First-principles data

BaBe2As2(103) slab (space group No. 139) | r2SCAN+rVV10 | γ_surf 0.63 J/m^2
CaAlCrO4 (space group No. 2) | r2SCAN meta-GGA | largest atom-resolved magnetic moment 2.39 Bohr magnetons | μ0M 0.00 T | ferromagnetic stabilization energy relative to the lowest competing magnetic order -26 meV per magnetic atom
TlVO3 (space group No. 57) | r2SCAN+U | magnetic moment 0.00 μB per atom
Y2ScN3 (space group No. 164) | r2SCANh | V/N 13.5 Å³/atom
ThMn26Co27 (space group No. 221) | r2SCAN meta-GGA | bulk modulus 194 GPa
Ti4Au2SiC2 (space group No. 194) | r2SCAN meta-GGA | magnetic moment 0.00 μB per atom
LaNiO2(O2) (space group No. 2) | r2SCAN+U | shear modulus 45 GPa | E-modulus 119 GPa
AsS7 (space group No. 1) | DD-RSH-CAM with spin-orbit coupling | computed electronic band gap 3.75 eV
TaOsIrZn (space group No. 131) | r2SCAN meta-GGA | bulk modulus 278 GPa
ZrTaSi (space group No. 139) | r2SCAN meta-GGA | ρ 9.16 g/cc | E_coh 6.87 eV atom⁻¹ | DOS at EF 0.448 per eV per atom
CaCd2Si2I6F8 (space group P-3), (2-1-13) surface | r2SCAN meta-GGA | γ_surf 0.07 J/m^2
BaGdO2F (space group Imma) | HSE06 hybrid DFT (remark: with a line 87% as strong at 272 cm⁻¹) | position of the strongest Raman peak above 50 cm⁻¹ (HSE06) 170 1/cm